Simulation summary

With SevenNet-l3i5 (machine-learned potential), we obtain for the (100) surface of MgCd4O5 (space group I-4) (15.7 Å film) a surface energy per unit area of 1.35 J/m^2.
With SevenNet-0 (machine-learned potential), we obtain for the (100) surface of Sr2IrO3 (space group Immm) (5.5 Å film) a surface energy per unit area of 1.09 J/m^2.
With CHGNet 0.3.0 (machine-learned potential), we obtain for the (100) facet of EuCrO3 (space group Pnma) (thickness t = 8.1 Å) (remark: not the ground state) a surface energy per unit area of 0.85 J/m^2.
Calculations on the (010) facet of YSc2PtGa3Ge2 (space group Amm2) (thickness t = 17.8 Å) with MS-B86bl (remark: doubtful: it includes the strain energy of another functional's geometry) yield a surface energy per unit area of 0.92 J/m^2.